Simulation summary

| Crystal | Space group | System | Functional | Remark | Result |
|---|---|---|---|---|---|
| gas-phase reaction ZnH(iBu) → ZnH2 + Me2C=CH2 | - | - | PBE0-D3(BJ) | - | imaginary frequency of the transition state (absolute value) 791 1/cm; TS C-H bond distance (cleaving bond) 1.680 Å; TS Zn-C bond distance (cleaving bond) 2.077 Å; r‡(Zn···H), forming 1.658 Å |
| a-InGaZnO4 obtained at a quenching rate of 3 K ps⁻¹ | - | O atom (bonded to 3 In and 1 Zn; 2.52 Å from the defect) at interstitial H (charge -1; as H on metal; nearest metals Zn at 1.8 Å, In at 2.0 Å, Zn at 2.1 Å, Ga at 3.1 Å and Ga at 3.4 Å) | HSE06 on r2SCAN geometries | such values missed their lab check; a learned potential made the glass; usually not the lowest form at this charge; includes a lasting rearrangement of the glass | ¹⁷O quadrupole coupling constant (C_Q) -1.05 MHz |
| gaseous AlMe(NMe2)2 | - | - | PBE0-D3(BJ) | - | dipole moment 0.15 D; E(HOMO) -5.84 eV; computed ε_LUMO − ε_HOMO 5.51 eV; ZPVE 526.2 kJ mol⁻¹; absolute entropy at 298 K (standard state) 458 J/(mol K); harmonic wavenumber of the most intense infrared absorption 2969 1/cm |
| a-WO3 with 4.1 OH/nm² (W native oxide model) | - | tetrakis(dimethylamido)hafnium adsorbed on a full inhibitor layer of bis(dimethylamino)dimethylsilane (bound by SiMe2(NMe2)2 + 2 H* → SiC4H13N* + C2H7N; 2.0 per nm²), in-plane cell area 1.46 nm² | transition-state theory on r2SCAN+rVV10 | not checked against measurements; one patch of a glass that a learned potential made; other bonds change too; with estimated vibrations | Arrhenius activation energy for molecular desorption (250 °C) 0.63 eV; log10 of the pre-exponential for desorption of the adsorbed molecule without reaction, in s⁻¹, at 250 °C 19.1; base-10 logarithm of the rate constant for desorption of the intact molecule in s⁻¹ at 150 °C 11.6; base-10 logarithm of the rate constant for desorption of the intact molecule in s⁻¹ at 250 °C 13.0 |
| ordered Hf0.5Zr0.5O2 | Pc | Mg(Hf) defect, chemically ordered alloy, most stable configuration at every charge state | HSE | not checked against measurements | ΔV_rel (q = -2, E_F = E_V) 2.3 Å^3; relaxation volume in charge state -2 with the Fermi level at the conduction band minimum -1.2 Å^3; linear strain dependence of the formation energy under in-plane biaxial tension on (001), defect charge -2, Fermi level pinned at the valence band edge -16 meV/%; formation energy strain slope, uniaxial tension ∥ [100], q = -2, E_F − E_VBM = 0 35 meV/% |
| the gas-phase dissociative ionization e⁻ + CoF2Cl → CoF2 + Cl⁺ + 2 e⁻ | - | - | ωB97M-V//ωB97X-D3(BJ) | not checked against measurements | 0 K thermochemical limit for the reaction 14.86 eV |
| CH2NH adsorbate on Rh(111) | - | - | RPBE//rev-vdW-DF2 | the same calculation in rev-vdW-DF2 missed its lab check on binding energies | free energy of adsorption with harmonic vibrational contributions at 200 °C and 10 Pa 0.53 eV; free energy of adsorption with harmonic vibrational contributions at 300 °C and 10 Pa 0.80 eV; free energy of adsorption with harmonic vibrational contributions at 400 °C and 10 Pa 1.07 eV |
| reaction Ru(cymene)(chd)* → Ru(cyclo[C(CH(CH3)2)CHCHC(CH2)CHCH])(chd)* + H* on Ru(0001) precovered with 5.7 NH per nm² | - | 1.59 nm² cell, chd: 1,3-cyclohexadiene, cymene: p-cymene | optB88-vdW//rev-vdW-DF2 | the same calculation in rev-vdW-DF2 missed its lab check on clean surfaces' barriers | activation energy from the adsorbed reactant 0.94 eV |
| Ta(110) (clean surface) | - | ordered monolayer of the thiol C10H5F17S (R-SH → RS* + ½ H2, R = 1H,1H,2H,2H-perfluorodecyl), 1-molecule cell, 2.61 molecules/nm² | rev-vdW-DF2 | - | number of gauche defects in the chains 0 per cell; average number of bonds to the surface 4 per molecule; bond length ⟨r(S_mol–Ta_surf)⟩ 2.59 Å |
| tetragonal magnesium fluoride | - | Si(Mg) defect | HSE | - | d_NN(Si–F) at q = +2 1.70 Å; off-center displacement of Si (charge state +2) 0.00 Å; d_NN(Si–F) at q = 0 2.06 Å; off-center displacement of Si (charge state 0) 0.03 Å |
| gaseous Ru(OAc)3 | - | name: tris(acetato)ruthenium | ωB97M-V//ωB97X-D3(BJ) | - | cation relaxation energy (E_relaxed − E_neutral geometry) -0.32 eV; energy of the relaxed anion relative to the anion at the neutral geometry -0.34 eV |
| L10 PtZn | P4/mmm | - | LAK | not checked against measurements | ballistic-limit conductance per cross-sectional area, current crossing the (001) plane 0.848 ×10¹⁵ S/m²; ballistic-limit conductance per cross-sectional area, current crossing the (100) plane 0.664 ×10¹⁵ S/m²; ballistic-limit conductance per cross-sectional area, current crossing the (110) plane 0.614 ×10¹⁵ S/m²; ballistic-limit conductance per cross-sectional area, current crossing the (101) plane 0.720 ×10¹⁵ S/m²; ballistic-limit conductance per cross-sectional area, current crossing the (111) plane 0.679 ×10¹⁵ S/m²; mean ballistic G/A, averaged over all planes 0.704 ×10¹⁵ S/m² |
| gas-phase dissociation Fe(C4H6)⁺ → Fe + 1,3-C4H6⁺ | - | ligand: butadiene | ωB97M-V//ωB97X-D3(BJ) | not checked against measurements; unsure, as CCSD(T) disagrees | ΔE of dissociation at 0 K 3.25 eV |
| dissociative attachment process e + TaO(OH)3 → O⁻ + Ta(OH)3 in the gas phase | - | - | ωB97M-V//ωB97X-D3(BJ) | not checked against measurements | 0 K thermochemical limit for the reaction 6.44 eV |
| isolated Cu adatom on 2 ML of pseudomorphic Mo on W(110) | - | - | r2SCAN+rVV10 | the added element's arrangement is assumed | shortest distance to an Mo atom at the most stable adsorption site 2.50 Å; h_ad at the global-minimum site (zero at the clean surface's outermost atom) 1.88 Å; Bader charge in the most favourable adsorption site -0.28 e; absolute Hirshfeld spin moment of the adatom at its most stable site 0.00 μB |
| gaseous HfCl(OMe)2 | - | name: chlorodimethoxohafnium | ωB97M-V//ωB97X-D3(BJ) | - | cation relaxation energy (E_relaxed − E_neutral geometry) -0.27 eV; energy of the relaxed anion relative to the anion at the neutral geometry -0.02 eV |
| gaseous MgBr(OH) | - | name: bromo(hydroxo)magnesium | B2GP-PLYP-D3(BJ)//ωB97X-D3(BJ) | not checked against measurements | VIE 10.69 eV; adiabatic ionisation energy 10.44 eV; EA_vert 0.23 eV; electron affinity E(optimized neutral) − E(optimized anion) 0.71 eV; anion VDE 1.59 eV |
| fcc-Rh(111)/rs-TiN(111)/fcc-Rh(111) with an N-terminated, 15-atomic-layer TiN film | - | films in order from the bottom, supercell of 9/7/9 surface cells, strained ≤ 1.2% to match, close-packed rows of each film at 19° then 19° to those of the film below, lower and upper leads as twin variants | r²SCAN | an idealized interface | interface spacing between the bottom Rh and TiN 1.88 Å; smallest rhodium-nitrogen distance between the lower Rh and the TiN 1.98 Å; smallest rhodium-titanium distance between the lower Rh and the TiN 2.91 Å |
| a single Mo adatom at a close-packed step, with In in every second site of its edge, of Mo(110) | - | - | GGA-PBEsol | the adatom is metastable, as it's lower once it enters or rearranges the surface; the added element's arrangement is assumed | adatom energy at the step bottom relative to the terrace -0.677 eV |
| Si at the coincidence interface of Cu(111) with Ru(0001) | - | one solute atom per 0.72 nm², matched at 13:12 surface cells, rotated by 16.1°, Ru strained by -2.7% and -2.7% | r²SCAN | this method missed its lab check; an idealized interface, with no sites tried inside the Ru; the conductor would break within itself first | Δ(2γ_int) per solute atom in the Rice-Wang model, solute on the Ru fracture surface (negative = embrittling) 0.12 eV; areal change in interface separation energy caused by the solute, solute left on the Ru surface 0.03 J/m2 |
| C + Zn system (two neutral atoms in free space) | - | lowest state found, E(AB) − E(A) − E(B) | scalar-relativistic LDA | not checked against measurements | two-body interaction energy at 0.4 Å separation 730.1 eV; two-body interaction energy at 0.45 Å separation 524.4 eV; two-body interaction energy at 0.5 Å separation 374.4 eV; two-body interaction energy at 0.6 Å separation 198.4 eV; two-body interaction energy at 0.7 Å separation 112.3 eV; two-body interaction energy at 0.8 Å separation 67.20 eV |
| V_O in a-In-Ga-Zn-O (In:Ga:Zn = 5:1:3) | - | - | DD-PBE0 | a learned potential made the glass; not checked against measurements; some of its traps are shallow in r2SCAN, and may ionise in a larger cell | inter-sample standard deviation of the +2/0 thermodynamic charge transition level, between the lowest-energy sites of each charge state 0.11 eV |
| gas-phase dissociation Mo(iPr)Cl5⁻ → MoCl5⁻ + iPr | - | - | ωB97M-V//ωB97X-D3(BJ) | not checked against measurements | ΔE of dissociation at 0 K 0.30 eV |
| the reaction AlH(CH3CH(CH3)O)* → Al(CH3CH(CH3)O)* + H* on Al-terminated Al3Ti(110) | - | - | rev-vdW-DF2 | this method puts whole depositions too far uphill | surface reaction energy ΔE, each adsorbate in its own cell 0.54 eV |
| 4H-silicon carbide | P6_3mc | Ge(C) defect, 4H structure, defect on C_h with net charge +2 and 2 unpaired electrons, carrier scattering not included, 1e20 defects per cm³, mean over crystal directions | HSE06 (partly with r2SCAN force constants) + T-matrix and Boltzmann transport | the same calculation in r2SCAN missed its lab check on dopants that give free carriers; the defect's scattering is probably a little low; leaves out scattering by the defect's spin or reorientation; rough, as its electronic state depends on the k-points; the force constants are rough | LTC at 300 K with a 20 nm boundary MFP 21.9 W/m·K; LTC at 300 K with a 100 nm boundary MFP 39.4 W/m·K; LTC at 300 K with a 1000 nm boundary MFP 51.8 W/m·K |
| gaseous Te(vinyl)2 | - | name: divinyltellurium | ωB97M-V//ωB97X-D3(BJ) | the ion is at best metastable | C 2p character of the excess-electron orbital in the relaxed anion 38 %; Te 5p character of the excess-electron orbital in the relaxed anion 32 %; C 2s character of the excess-electron orbital in the relaxed anion 11 %; Te 5s character of the excess-electron orbital in the relaxed anion 8 %; H 1s character of the excess-electron orbital in the relaxed anion 5 %; proportion of the additional electron's orbital in the relaxed negative ion not described by the free atoms' occupied shells 6 % |
| zinc-blende Ge0.5Si0.5 | - | Ca(Si) defect, ordered approximant, charge state 0, Ca in its relaxed off-site position | r²SCAN | rough, as its electronic state depends on the k-points | length of each of the 2 shortest Ca–Ge contacts, counting neighbors of Ca and of its unrelaxed position 2.75 Å; calcium–germanium separation for the 3rd to 4th closest Ge atoms in the combined coordination environment of Ca and its starting site 2.86 Å |
| amorphous Al2O3 on an amorphous SiO2 substrate | - | O atom (bonded to 1 H at 0.98 Å and 2 Al at 1.76 to 1.92 Å; bonded to the added H; 5.6 Å into the amorphous Al2O3 from the interface) at interstitial H (charge +1; 5.1 Å into the amorphous Al2O3 from the interface) in a stack | PBEsol ΔSCF on HSE06 geometries | atoms' shifts narrowly missed their lab check; one small model of the interface; includes a wider rearrangement of the stack | O 1s core-level shift with respect to the mean binding energy in the interior of a-Al2O3 without the defect 1.29 eV; O 1s binding energy shift due to initial-state effects, relative to the line averaged over the interior of the amorphous Al2O3 before the defect is introduced 1.07 eV; final-state contribution to the O 1s core-level shift relative to the mean line inside defect-free amorphous Al2O3 0.22 eV |
| reaction IrCl* → Ir* + Cl* on Ir(111) precovered with 7.8 CO per nm² | - | slab cell with a surface area of 1.03 nm² | optB88-vdW//rev-vdW-DF2 | the same calculation in rev-vdW-DF2 missed its lab check on clean surfaces' barriers; the layer rearranges into a higher form than its reference, and a lower one may exist | activation energy from the adsorbed reactant 1.41 eV; E_a,rev (from separately adsorbed products) 0.63 eV; ΔΔE_TS (covered − clean, each vs. gas phase) 0.96 eV |
| clean (100)-oriented TiN surface | - | Cl atom (bonded to Ti of the surface) of the adsorbed product of the step MoO2Cl2 → MoO2Cl* + Cl*, coverage = 0.86/nm2 | RPBE ΔSCF on r2SCAN+rVV10 geometries | its lab check passed, but had no case like this; the product may have lower forms | Cl 2p3/2 core-level binding energy relative to E_F (calibrated against one experimental peak) 198.03 eV |
| Sc/F co-substituted polar orthorhombic HfO2, Sc at 3.12% of the cation sublattice and F at 1.56% of the anion sublattice | - | fully relaxed, one Hf31ScO63F special quasirandom structure (SQS), single-domain, x_1 along the long axis and x_3 along P, with P referenced to fluorite | r²SCAN | not checked against measurements | d33 piezoelectric coefficient -1.5 pm/V; d31 piezoelectric coefficient -3.6 pm/V; d32 piezoelectric coefficient -1.7 pm/V; d15 piezoelectric coefficient -3.2 pm/V; d24 piezoelectric coefficient 6.3 pm/V; effective thin-film piezoelectric constant d33,f, clamped in plane, along c -3.00 pm/V |
| N + Lu system (two neutral atoms in free space) | - | lowest electronic state found, unrestricted calculation | scalar-relativistic CCSD(T) | unlike r2SCAN's | net number of unpaired spins at a separation of 1.6 Å 2 |